HSE06 gives orthorhombic thallium chloride TlCl (Cmcm, no. 63) a calculated E_gap of 3.02 eV. Measurements on TlCl (CsCl structure, Pm-3m) find a band gap of 3.25 eV (4.2 K, indirect, X6+ to R6-).
HSE06 gives kutnahorite (CaMn(CO3)2) a calculated direct band gap of 5.63 eV.
r²SCAN+rVV10 predicts that monoclinic Sn2OF2 (P21/m, no. 11) has a conduction-band effective mass along b of 0.52 m_e, a me* (⊥ bc) of 0.62 m_e and a me* along c of 1.4 m_e.
r²SCAN gives monoclinic Y-Rh-Sn compound Y3Rh2Sn4 (C2/m, no. 12) a plasma energy of 2.73 eV, an RMS Fermi velocity of 3.58 ×10⁵ m/s, a ρλ of 26.1 ×10⁻¹⁶ Ω m², a plasma frequency along the direction where it is lowest of 2.02 eV, a maximum plasma frequency of 3.07 eV and a ρλ product along the best axis of 21.1 ×10⁻¹⁶ Ω m².